Simulation summary

crystal, case, theory, ground-state multiplicity
gaseous PdCpH, name: (cyclopentadienyl)hydridopalladium, ωB97M-V//ωB97X-D3(BJ), 1
gaseous W(vtms)(CO)4⁻, "rearranged, anion of: tetracarbonyl(vinyltrimethylsilane)tungsten", ωB97M-V//ωB97X-D3(BJ), 2
gaseous MnCp(CO)2(NCMe)⁻, "in loosely held pieces, anion of: (acetonitrile)dicarbonyl(cyclopentadienyl)manganese", ωB97M-V//ωB97X-D3(BJ), 2
gaseous Pt(OH)2F4, -, ωB97M-V//ωB97X-D3(BJ), 3